1. zinc blende GeSi in F-43m, zirconium at the silicon position, ordered structure, neutral charge state, off-center Zr: DFT (r2SCAN) on-site force constant of Zr along the softest direction 4.3 eV/Å², Zr self-force constant in the principal direction of intermediate stiffness 16.4 eV/Å², on-site force constant of Zr along the stiffest direction 16.4 eV/Å²